Calculated properties

At the r²SCAN+U+rVV10 level, AgCoF₆ [P-1] shows a ⟨V_Bader⟩(Ag) of 13.1 Å3, a ⟨V_Bader⟩(Co) of 7.3 Å3 and a ⟨V_Bader⟩(F) of 13.3 Å3. At the DFT-r2SCAN level, BaPd₃In₂ [P6/mmm] shows a ⟨V_Bader⟩(Ba) of 26.5 Å3, a ⟨V_Bader⟩(Pd) of 22.4 Å3 and a ⟨V_Bader⟩(In) of 19.2 Å3. According to DFT-r2SCAN, rock-salt ZrAs has a ⟨V_Bader⟩(Zr) of 14.5 Å3 and a ⟨V_Bader⟩(As) of 26.2 Å3. According to r²SCAN+rVV10, Rb3La3PaS8 [R-3m] has a ⟨V_Bader⟩(Rb) of 28.8 Å3, a ⟨V_Bader⟩(La) of 21.7 Å3, a ⟨V_Bader⟩(Pa) of 20.5 Å3 and a ⟨V_Bader⟩(S) of 35.6 Å3. At the r²SCAN+rVV10 level, ordered Cs₀.₁₂₅Rb₀.₃₇₅K₀.₅Br [R-3m] shows a ⟨V_Bader⟩(Cs) of 38.9 Å3, a ⟨V_Bader⟩(Rb) of 29.8 Å3, a ⟨V_Bader⟩(K) of 22.4 Å3 and a ⟨V_Bader⟩(Br) of 48.5 Å3. At the r²SCAN+U level, ZnNiMoO(PO₄)₂ [Pnma] shows a ⟨V_Bader⟩(Zn) of 11.5 Å3, a ⟨V_Bader⟩(Ni) of 9.1 Å3, a ⟨V_Bader⟩(Mo) of 11.0 Å3, a ⟨V_Bader⟩(P) of 2.8 Å3 and a ⟨V_Bader⟩(O) of 14.6 Å3. At the r²SCAN+rVV10 level, K₂Tl₃AgBr₆ [C2/m] shows a ⟨V_Bader⟩(K) of 21.2 Å3, a ⟨V_Bader⟩(Tl) of 32.9 Å3, a ⟨V_Bader⟩(Ag) of 21.5 Å3 and a ⟨V_Bader⟩(Br) of 38.8 Å3. At the r²SCAN+rVV10 level, Fr₂Li₃At₅ [C2/m] shows a ⟨V_Bader⟩(Fr) of 45.6 Å3, a ⟨V_Bader⟩(Li) of 4.4 Å3 and a ⟨V_Bader⟩(At) of 62.8 Å3. At the DFT-r2SCAN level, Cu₂AuZn₃ [Cmmm] shows a ⟨V_Bader⟩(Cu) of 12.7 Å3, a ⟨V_Bader⟩(Au) of 19.7 Å3 and a ⟨V_Bader⟩(Zn) of 12.1 Å3. At the DFT-r2SCAN level, Sc₆Ag₅Sn [Immm] shows a ⟨V_Bader⟩(Sc) of 12.2 Å3, a ⟨V_Bader⟩(Ag) of 27.7 Å3 and a ⟨V_Bader⟩(Sn) of 32.6 Å3. According to DFT-r2SCAN, Ag₆AlSb [P4/mmm] has a ⟨V_Bader⟩(Ag) of 18.2 Å3, a ⟨V_Bader⟩(Al) of 12.1 Å3 and a ⟨V_Bader⟩(Sb) of 23.0 Å3. According to r²SCAN+rVV10, NaPb₂GaBr₆ [R3] has a ⟨V_Bader⟩(Na) of 9.7 Å3, a ⟨V_Bader⟩(Pb) of 25.6 Å3, a ⟨V_Bader⟩(Ga) of 24.2 Å3 and a ⟨V_Bader⟩(Br) of 41.2 Å3. At the DFT-r2SCAN level, La12Fe6Ga [Im-3] shows a ⟨V_Bader⟩(La) of 29.0 Å3, a ⟨V_Bader⟩(Fe) of 24.1 Å3 and a ⟨V_Bader⟩(Ga) of 40.7 Å3. According to r²SCAN+rVV10, RbLiTlCl3 [P21/m] has a ⟨V_Bader⟩(Rb) of 27.4 Å3, a ⟨V_Bader⟩(Li) of 3.6 Å3, a ⟨V_Bader⟩(Tl) of 32.9 Å3 and a ⟨V_Bader⟩(Cl) of 35.1 Å3. At the DFT-r2SCAN level, Y₃RuO₆ [R-3] shows a ⟨V_Bader⟩(Y) of 12.3 Å3, a ⟨V_Bader⟩(Ru) of 12.7 Å3 and a ⟨V_Bader⟩(O) of 13.4 Å3. At the DFT-r2SCAN level, Fe4Ir5Ga [P4/mmm] shows a ⟨V_Bader⟩(Fe) of 9.2 Å3, a ⟨V_Bader⟩(Ir) of 17.7 Å3 and a ⟨V_Bader⟩(Ga) of 9.6 Å3. At the DFT-r2SCAN level, TcOs [P-6m2] shows a ⟨V_Bader⟩(Tc) of 13.1 Å3 and a ⟨V_Bader⟩(Os) of 15.0 Å3. At the DFT-r2SCAN level, Sc₃PdPt₂ [P4/mmm] shows a ⟨V_Bader⟩(Sc) of 10.3 Å3, a ⟨V_Bader⟩(Pd) of 24.3 Å3 and a ⟨V_Bader⟩(Pt) of 25.7 Å3. According to r²SCAN+U, Cu₃SnF₈ [C222] has a ⟨V_Bader⟩(Cu) of 12.9 Å3, a ⟨V_Bader⟩(Sn) of 9.4 Å3 and a ⟨V_Bader⟩(F) of 15.3 Å3. At the DFT-r2SCAN level, La₈Au₂C [C2/m] shows a ⟨V_Bader⟩(La) of 32.6 Å3, a ⟨V_Bader⟩(Au) of 37.4 Å3 and a ⟨V_Bader⟩(C) of 19.3 Å3. According to DFT-r2SCAN, Sc3Pd [Pnma] has a ⟨V_Bader⟩(Sc) of 15.4 Å3 and a ⟨V_Bader⟩(Pd) of 37.1 Å3. At the r²SCAN+U level, Sr2CoNpO6 [P21/c] shows a ⟨V_Bader⟩(Sr) of 16.3 Å3, a ⟨V_Bader⟩(Co) of 9.0 Å3, a ⟨V_Bader⟩(Np) of 13.6 Å3 and a ⟨V_Bader⟩(O) of 13.5 Å3. According to DFT-r2SCAN, RbCdB3O6 [C2/c] has a ⟨V_Bader⟩(Rb) of 25.4 Å3, a ⟨V_Bader⟩(Cd) of 16.8 Å3, a ⟨V_Bader⟩(B) of 1.6 Å3 and a ⟨V_Bader⟩(O) of 17.1 Å3. At the DFT-r2SCAN level, Ba3Sn9Bi2 [Immm] shows a ⟨V_Bader⟩(Ba) of 29.6 Å3, a ⟨V_Bader⟩(Sn) of 32.7 Å3 and a ⟨V_Bader⟩(Bi) of 38.1 Å3. According to DFT-r2SCAN, MgCuZn [P-4m2] has a ⟨V_Bader⟩(Mg) of 6.4 Å3, a ⟨V_Bader⟩(Cu) of 18.7 Å3 and a ⟨V_Bader⟩(Zn) of 19.6 Å3. At the DFT-r2SCAN level, Sc3Pd2Al4 [C2/m] shows a ⟨V_Bader⟩(Sc) of 11.6 Å3, a ⟨V_Bader⟩(Pd) of 29.6 Å3 and a ⟨V_Bader⟩(Al) of 16.4 Å3. At the DFT-r2SCAN level, Ag₅Al [P-62m] shows a ⟨V_Bader⟩(Ag) of 17.8 Å3 and a ⟨V_Bader⟩(Al) of 12.0 Å3. At the DFT-r2SCAN level, SmRhSi₃ [I4mm] shows a ⟨V_Bader⟩(Sm) of 17.7 Å3, a ⟨V_Bader⟩(Rh) of 21.2 Å3 and a ⟨V_Bader⟩(Si) of 15.7 Å3. According to DFT-r2SCAN, Ti₂Co [Cmcm] has a ⟨V_Bader⟩(Ti) of 12.3 Å3 and a ⟨V_Bader⟩(Co) of 18.6 Å3. According to r²SCAN+U+rVV10, In₃TiCl₆ [P2₁/c] has a ⟨V_Bader⟩(In) of 29.0 Å3, a ⟨V_Bader⟩(Ti) of 9.6 Å3 and a ⟨V_Bader⟩(Cl) of 29.2 Å3. At the r²SCAN+rVV10 level, La₂In₅Bi₅ [C2/m] shows a ⟨V_Bader⟩(La) of 24.8 Å3, a ⟨V_Bader⟩(In) of 27.1 Å3 and a ⟨V_Bader⟩(Bi) of 35.9 Å3. According to DFT-r2SCAN, MgZr4Ir5 [P4/mmm] has a ⟨V_Bader⟩(Mg) of 5.3 Å3, a ⟨V_Bader⟩(Zr) of 12.4 Å3 and a ⟨V_Bader⟩(Ir) of 23.7 Å3.